{"formula": "ordered Sc0.5Al0.5BN2", "sg": "P3m1, trigonal", "xc": "GGA-PBEsol", "harmonic mean of the directional hole effective masses [m_e]": 0.781}
{"formula": "Nb3CN2", "sg": "C2/m, monoclinic", "case": "(001) in-plane biaxial strain of -2.25%", "xc": "GGA-PBEsol", "a-axis lattice constant [angstrom]": 10.10, "length of lattice vector b [angstrom]": 3.042, "c lattice constant [angstrom]": 8.864, "density ρ [g/cm³]": 8.467, "average nearest-neighbor distance [angstrom]": 2.159, "d_min(C–first shell) [angstrom]": 2.144}